First-principles data

DFT-r2SCAN gives an In atom (bonded to 5 O; 3.79 Å from the defect) at interstitial H (charge +1; as a hydroxyl; nearest metals Ga at 2.4 Å, In at 2.6 Å, In at 2.7 Å, In at 2.9 Å and In at 3.1 Å) in amorphous In-Ga oxide (In:Ga = 3:1) (remark: such values missed their lab check, which had only other elements; a learned potential made the glass) a ¹¹⁵In C_Q of -122 MHz and a quadrupole asymmetry parameter η of 0.23.
HSE06 on r2SCAN geometries gives an In atom (bonded to 5 O; 3.23 Å from the defect) at an O vacancy (charge +2; the missing O was bonded to 1 In, 1 Ga and 1 Zn; nearest metals Zn at 2.3 Å, In at 2.4 Å, Ga at 2.6 Å, In at 3.0 Å and In at 3.2 Å) in a-InGaZnO (In:Ga:Zn = 2:3:1) (remark: such values missed their lab check, which had only other elements; a learned potential made the glass; includes a lasting rearrangement of the glass) a ¹¹⁵In C_Q of 201 MHz.